When Ca2LaAgF8 (I4/mmm) is calculated with HSE06, the calculated widest gap near the Fermi level is 5.553 eV and the calculated gap between filled and empty levels is 5.553 eV. When AuGaTe3(010) (P-1, #2) (12.8 Å film) is calculated with PBEsol, the mean distance to the nearest neighbour is 2.622 Å, the distance between the film's outermost nuclei is 12.00 Å and the shortest distance between two atoms is 2.572 Å. When W replacing Nb (W_Nb) in L12 NbRu3 (1 in 8) is calculated with HSE06, the density of states within about 0.4 eV of the Fermi level is 0.836 states/eV per atom. When Cl substituting for S (site 1 of 5) in NaPS3 (P21/m) (1 in 24) is calculated with WC, the net spin moment of the cell is 1 μB and the largest spin moment on one atom is 0.284 μB. When a neutral Ir vacancy in MgIr4NiGa2 (P4/mmm) (32-atom cell) is calculated with r2SCAN, the density of states within about 0.4 eV of the Fermi level is 0.435 states/eV per atom, the spin polarisation near the Fermi level is -11.00 %, the net spin moment of the cell is 6.816 μB and the largest spin moment on one atom is 1.029 μB. When Ge2Si5C5Sn2 (R3m, #160) is calculated with optPBE-vdW, the density of states within about 0.4 eV of the Fermi level is 0.133 states/eV per atom. We ran PBEsol on Si substituting for Ga in Y2GaTe (C2/c) (1 in 10) and found that its density of states within about 0.4 eV of the Fermi level is 0.584 states/eV per atom. We ran PBEsol on Ca2Ni(001) (Cmcm, #63) (11.9 Å film) and found that its work function is 2.8 eV. When the (100) surface of Y2Ni2Cu3 (C2/m) (4.4 Å film) is calculated with r2SCAN, the calculated band gap is 0.0 eV. We ran r2SCAN on CuTe2Se2 (C2/c, #15) (remark: doubtful: it includes the strain energy of another functional's geometry) and found that its energy of formation is 0.0 eV per atom. When BaCuCrAs2(100) (I-4m2, #119) (6.1 Å film) is calculated with PBEsol+DMFT, the largest lasting moment of a d shell in the paramagnet is 3.635 μB and the largest instantaneous moment of a d shell is 3.831 μB. We ran r2SCAN on NiAs-type scandium monotelluride(11-20) (P6_3/mmc, #194) (18.2 Å film) and found that its work function is 3.4 eV. We ran HSE12 on RbCa2Cl5(100) (Immm, #71) (4.2 Å film) and found that its ionization potential is 7.8 eV. We ran optB88-vdW on LaTaN2O(110) (Pmc2_1, #26) (9.9 Å film) (remark: doubtful: it includes the strain energy of another functional's geometry) and found that its surface energy is 2.0 J/m². When Se replacing Ge (Se_Ge) in chalcopyrite magnesium germanium arsenide (1 in 8) is calculated with PBEsol, the substitution energy is 1.7 eV. We ran r2SCAN on a neutral Ga vacancy (V_Ga) (4-fold site) in Sr2Zn4Ga3Ge (C222, #21) (30-atom cell) and found that its density of states within about 0.4 eV of the Fermi level is 0.331 states/eV per atom. When neutral antisite Ti on the Zr sublattice (Ti_Zr) (site 2 of 2) in HfZr2Ti2N5 (I4mm, #107) (50-atom cell) is calculated with r2SCAN, the mean outward shift of the defect site's first shell of neighbours is -0.058 Å and the largest shift of a host atom is 0.069 Å. When Ni substituting for Ti in TiAu4 (C2/m) (1 in 6) is calculated with HSE06, the substitution energy is 1.9 eV. We ran r²SCAN+SOC on a neutral Pd vacancy (V_Pd) (site 3 of 3) in Pd5Au2Ag (Pbam, #55) (32-atom cell, from the pure elements) (remark: doubtful: it includes the strain energy of another functional's geometry) and found that its defect formation energy is 1.2 eV. We ran PBEsol on Ir substituting for Co in VCo2Ga (Fm-3m) (25% Ir) and found that its density of states within about 0.4 eV of the Fermi level is 0.744 states/eV per atom, its spin polarisation near the Fermi level is 48.83 %, its net spin moment of the cell is 3.989 μB and its largest spin moment on one atom is 1.156 μB. We ran PBEsol on Sc3HfPd4(11-20) (R-3m, #166) (4.6 Å film) (remark: doubtful) and found that its density of states within about 0.2 eV of the Fermi level is 0.960 states/eV per atom. We ran r²SCAN+D3(BJ) on Pd replacing Ag (Pd_Ag) in chalcopyrite silver aluminum diselenide (I-42d, #122) (1 in 10) and found that its net spin moment of the cell is 1 μB and its largest spin moment on one atom is 0.584 μB. When As replacing Ge (As_Ge) in Y4Ge2N (I4/mmm, #139) (1 in 10) is calculated with MACE-MPA-0 (machine-learned potential), the substitution energy is -1.0 eV. When a neutral Ga vacancy in Ga2S2Se (I41md) (40-atom cell, from the pure elements) is calculated with PET-OMat-S (machine-learned potential), the defect formation energy is 3.1 eV.